When AlIn<sub>2</sub>Ga<sub>3</sub>As<sub>6</sub> [Cm, monoclinic] is calculated with PBE+D3(BJ) (remark: doubtful: it includes the strain energy of another functional's geometry), the energy of mixing from InGaAs2 and AlGaAs2 in the Cm structure is 8.301 meV/atom.